Calculated properties

Formula; Symmetry; System; Functional; Remark; Smallest principal ¹⁹⁹Hg hyperfine interaction constant by absolute value [MHz]; Intermediate-magnitude principal value of the ¹⁹⁹Hg hyperfine tensor [MHz]; Largest principal ¹⁹⁹Hg hyperfine interaction constant by absolute value [MHz]
beta-Ga2O3; C2/m; mercury substitutional on gallium, charge +1, spin 1, on the Ga site with 6 O at a mean 2.00 Å, about Cs symmetry, nucleus: Hg with 6 O at 2.09 to 2.20 Å, part of the defect and with the most spin; HSE06; the isotropic part lacks core polarization; -1686; -1692; -1743
wurtzite GaN; -; mercury substitutional on gallium, charge 0, spin 1/2, about Cs symmetry, nucleus: Hg with 4 N at 2.17 to 2.32 Å, part of the defect, 2.32 Å from the atom with the most spin; HSE06; the isotropic part lacks core polarization; -1085; -1409; -1410